First-principles data

Ti3Ag2ZnGa6 (P4/mmm) / r2SCAN+rVV10 / shear elastic modulus: 65 GPa / modulus of elasticity: 165 GPa
Li2Mg3W5N10 (Cmcm, #63) / DFT (r2SCAN) / shear elastic modulus: 180 GPa / modulus of elasticity: 435 GPa
AgMg8Hg7Te16 (P-4) / DFT (r2SCAN) / shear elastic modulus: 10 GPa / modulus of elasticity: 28 GPa
Sr3CuO2(O2)2 (P2_1/c, #14) / r2SCAN+U+rVV10 / shear elastic modulus: 36 GPa / modulus of elasticity: 96 GPa
BeB12H12 (I4/mcm) / DFT (r2SCAN) / shear elastic modulus: 5 GPa / modulus of elasticity: 12 GPa
Re3B4 (Cmcm) / DFT (r2SCAN) / shear elastic modulus: 264 GPa / modulus of elasticity: 634 GPa
AlAsO4 (I4_1md, #109) / r2SCAN+rVV10 / shear elastic modulus: 154 GPa / modulus of elasticity: 379 GPa
CaRuGe (P4/nmm, #129) / DFT (r2SCAN) / shear elastic modulus: 43 GPa / modulus of elasticity: 106 GPa
Ca2PbZrSi2O10 (P-1, #2) / DFT (r2SCAN) / shear elastic modulus: 63 GPa / modulus of elasticity: 161 GPa
SrCe2O4 (R-3m, #166) / DFT (r2SCAN) / shear elastic modulus: 42 GPa / modulus of elasticity: 113 GPa
Ni5Rh2O8 (P-1, #2) / r2SCAN+U / shear elastic modulus: 85 GPa / modulus of elasticity: 221 GPa
Sr2FeScO5 (Pmc2_1, #26) / r2SCAN+U / shear elastic modulus: 61 GPa / modulus of elasticity: 156 GPa
Ni2ZnSi (Fm-3m, #225) / DFT (r2SCAN) / shear elastic modulus: 55 GPa / modulus of elasticity: 150 GPa
MoAlSi (P3_212, #153) / DFT (r2SCAN) / shear elastic modulus: 132 GPa / modulus of elasticity: 322 GPa
AlNbO3 (P-6m2, #187) / DFT (r2SCAN) / shear elastic modulus: 138 GPa / modulus of elasticity: 350 GPa
PtCu (P4/mmm, #123) / DFT (r2SCAN) / shear elastic modulus: 64 GPa / modulus of elasticity: 176 GPa
Sc4N3Br (P63/mmc) / r2SCAN+rVV10 / shear elastic modulus: 89 GPa / modulus of elasticity: 219 GPa
Mo2BC (Cmcm, #63) / DFT (r2SCAN) / shear elastic modulus: 196 GPa / modulus of elasticity: 493 GPa; vs measured: Young's modulus = 460 GPa (orthorhombic)
Ag2In6Ga2As7Te3 (C2, #5) / DFT (r2SCAN) / shear elastic modulus: 22 GPa / modulus of elasticity: 59 GPa
Cu15Si4 (I-43d) / DFT (r2SCAN) / shear elastic modulus: 62 GPa / modulus of elasticity: 166 GPa
Ba2MgPt2Cu (P-4m2, #115) / DFT-PBEsol / shear elastic modulus: 18 GPa / modulus of elasticity: 49 GPa
NH4KC2O4·H2O (P-1, #2) / r2SCAN+rVV10 / shear elastic modulus: 8 GPa / modulus of elasticity: 22 GPa
ordered Mn2Sn0.5Ge0.5 (P4/nmm, #129) / DFT (r2SCAN) / shear elastic modulus: 36 GPa / modulus of elasticity: 93 GPa
TaNbS3 (P6_322, #182) / DFT (r2SCAN) / shear elastic modulus: 75 GPa / modulus of elasticity: 183 GPa
La3SnN (Pm-3m) / r2SCAN+rVV10 / shear elastic modulus: 46 GPa / modulus of elasticity: 115 GPa
Fe2RhBO6 (P2_12_12_1, #19) / r2SCAN+U / shear elastic modulus: 93 GPa / modulus of elasticity: 243 GPa
YHf2Re6 (P6_3/mmc, #194) / DFT (r2SCAN) / shear elastic modulus: 67 GPa / modulus of elasticity: 184 GPa
spinel CuNi2S4 / DFT (r2SCAN) / shear elastic modulus: 42 GPa / modulus of elasticity: 111 GPa
LiAgAu2Ti2O6 (C2, #5) / DFT (r2SCAN) / shear elastic modulus: 49 GPa / modulus of elasticity: 130 GPa
MgTa2B6 (P6/mmm, #191) / DFT (r2SCAN) / shear elastic modulus: 190 GPa / modulus of elasticity: 448 GPa
CuBe (P213) / DFT (r2SCAN) / shear elastic modulus: 26 GPa / modulus of elasticity: 75 GPa
CuGe64 (R-3m, #166) / DFT (r2SCAN) / shear elastic modulus: 45 GPa / modulus of elasticity: 111 GPa